Calculated properties

formula	space group	case	theory	remark	result
CoSi2	Fm-3m	interstitial Zn	RPBE on r2SCAN geometries	not checked against measurements; it pushes an atom of Co off its site	Zn defect formation energy (reference: elemental bulk Zn) 1.60 eV
strontium-doped ZrO<sub>2</sub>, antipolar orthorhombic phase (Pbca), 6.25% of cation sites doped, 3.12% of oxygen sites vacant as compensation	-	-2% biaxial strain relative to the polar phase's (001) plane, lowest-energy orientation for this phase, one Zr<sub>30</sub>Sr<sub>2</sub>O<sub>62</sub> SQS cell	DFT (r2SCAN)	not checked against measurements	relative energy (polar Pca2_1 film = 0) -49.5 meV per formula unit
gaseous Sc(OEt)3	-	name: triethoxoscandium	binary-encounter-Bethe (BEB) theory on Hartree-Fock orbitals with an ωB97M-V threshold	not checked against measurements	total ionisation cross section σ<sub>ion</sub> for 70 eV electrons 23.7 Å²; total ionisation cross section σ<sub>ion</sub> for 100 eV electrons 23.6 Å²; total ionisation cross section σ<sub>ion</sub> for 200 eV electrons 19.3 Å²; total ionisation cross section σ<sub>ion</sub> for 500 eV electrons 11.6 Å²; total ionisation cross section σ<sub>ion</sub> for 1000 eV electrons 7.13 Å²
bare monoclinic HfO2(-111)	-	S atom (bonded to H and C, and to Hf of the surface; donating an H bond to O) of intact adsorbed MeSH, coverage 0.76 per nm²	PBEsol ΔSCF on r2SCAN+rVV10 geometries	not checked against measurements; at best metastable, as a reacted form is lower	core-level S 2p3/2 binding-energy shift (relative to S bonded to H and C in gaseous MeSH) -0.85 eV
OH-terminated a-Ta<sub>2</sub>O<sub>5</sub> with 1.6 HCl/nm² adsorbed (rearranged structure)	-	removal of one surface atom as H2O(g), surface area of 1.27 nm² per cell	r2SCAN+rVV10	not checked against measurements; an upper bound; one patch of a glass that a learned potential made; the starting surface has a lower form	lowest removal energy found among the sites, with any ligands supplied by the surface 0.81 eV
amorphous In-Ga-O with In:Ga = 1:1	-	In atom (bonded to 6 O; 3.54 Å from the defect) at an O vacancy holding two H (charge +2; as one H on metal and a hydroxyl; the missing O was bonded to 2 In and 1 Ga; nearest metals Ga at 1.8 Å, In at 2.3 Å, In at 2.9 Å, In at 3.7 Å and Ga at 3.7 Å)	DFT (r2SCAN)	not checked against measurements; a learned potential made the glass; without the cell's charged background, about 0.2 eV higher per unit of positive charge; with the core hole its sign may differ	initial-state ΔBE(In 1s) vs. the In mean in the defect-free film 0.24 eV; initial-state In 1s core-level shift (CLS) from the same atom's binding energy in the pristine structure 0.03 eV
α-Al<sub>2</sub>O<sub>3</sub>	-	nearest-neighbor Hf<sub>Al</sub>–Hf<sub>Al</sub> pair, charge 0, spin 1, about Ci symmetry, nucleus: O with 2 Al at 1.77 to 1.86 Å and 2 Hf at 2.07 to 2.11 Å, 2.07 Å from the atom with the most spin, mean of 2 alike	r2SCAN on HSE06 geometries	the ground state is unsure; the sign means little, as η is near 1	eQV_zz/h at the ¹⁷O nucleus -1.80 MHz
Au	Fm-3m	point defect F<sub>i</sub>, P_F<sub>2</sub> = 1 bar, solid solution only, compounds not considered	r2SCAN+rVV10 on rescaled r2SCAN geometries	not checked against measurements; beyond the dilute limit, so only a formal value	log₁₀ c<sub>eq</sub> (dissolved F atoms per host atom, T = 100 °C) -1.9
clean NiAl(110) surface	-	surface Ni atom (bonded to 6 Al and 4 Ni, and to Cl and W of the adsorbate; level with the adsorbate-free surface's top heavy atom) beside intact adsorbed WCl6, surface coverage 1.08 nm⁻²	PBEsol ΔSCF on r2SCAN+rVV10 geometries	its lab check passed, but had no case like this; partly dissociated, with a bond stretched by over 18%; may be in another magnetic state; at best metastable, as a reacted form is lower	Ni 2p3/2 binding energy (referenced to the Fermi level, calibrated to one measured line) 852.73 eV; XPS chemical shift of Ni 2p3/2 from the substrate component -0.14 eV
a-Si<sub>2</sub>N<sub>2</sub>O whose surface holds 1.7 NH<sub>2</sub>, 3.4 OH and 3.4 NH per nm²	-	I atom (bonded to Hf) of intact adsorbed HfI4, surface coverage 0.85 nm⁻²	PBEsol ΔSCF on r2SCAN+rVV10 geometries	not checked against measurements; one small patch, and a learned potential made the glass; the surface is metastable, as it has a lower form; a bond of the surface opens	E<sub>B</sub>(I 3d5/2) − E<sub>B</sub>(I 3d5/2, I bonded to Hf in HfI<sub>4</sub> gas) -3.14 eV
amorphous In<sub>2</sub>O<sub>3</sub>	-	O atom (bonded to 4 In; 3.97 Å from the defect) at an O vacancy holding one H (charge +1; as H on metal; the missing O was bonded to 4 In; nearest metals In at 1.9 Å, In at 2.2 Å, In at 2.2 Å, In at 2.7 Å and In at 3.4 Å)	HSE06 on r2SCAN geometries	such values missed their lab check; a learned potential made the glass	¹⁷O NMR quadrupolar coupling parameter C_Q -1.19 MHz
a single Zn adatom on θ-TaN(0001), with a full layer of NH in the places of the next N	-	-	rev-vdW-DF2	an idealized termination	nearest-neighbor H distance at the saddle point of the minimum-barrier hop 2.74 angstrom; adatom height at the transition state of the easiest hop, relative to the clean surface's outermost atom 2.29 angstrom; Bader charge at the transition state for the most favourable hop 0.02 e; absolute value of the Hirshfeld-projected spin moment on the adatom, easiest-hop TS 0.00 μB